| Formula | System | Functional | Remark | log₁₀ of the hydroxylated Si-to-SiOCH uptake rate ratio at 150 °C |
|---|---|---|---|---|
| Si(100)-(2×1), with one OH and one H on each dimer, and every OH on the same side of the row versus methylated amorphous SiO2 (a model of SiOCH), with 2.8 Si-CH3 and 1.4 OH per nm² | initial uptake of tricarbonyl(2,3-dimethylbutadiene)ruthenium with no inhibitor, at 10 Pa precursor | transition-state theory on ωB97M-V//r²SCAN+rVV10 (no better than guessing on published processes) | r2SCAN+rVV10 missed its lab check on sticking probabilities; first steps on ideal surfaces, not a film's selectivity; one patch of a glass that a learned potential made; the slab may have a lower form; this approach missed its lab check on selectivity; uptake on SiOCH may be too low | -3.3 |